| Crystal | Symmetry | Theory | Result |
|---|---|---|---|
| Ga4AuCu3La2 | P-4m2, tetragonal | r2SCAN meta-GGA | absorptive part of the interband relative permittivity at 3 eV 7.6; absorptive part of the interband relative permittivity at 5 eV 8.9 |
| C12H16Cu2N8 | Fdd2, orthorhombic | r2SCAN+rVV10 shifted to the HSE06 gap | long-wavelength refractive index 1.72; ε_inf 2.95; n(589 nm) 1.75; Δn (long-wavelength limit) 0.125; optical birefringence at 589 nm 0.136; νd 31 |